Calculated properties

With r²SCAN, we obtain for rhombohedral BaMo$_2$(PO$_4$)$_3$ (No. 167) a shortest P–O distance of 1.53 Å, a shortest Mo–O distance of 2.03 Å and a shortest Ba–O distance of 2.76 Å.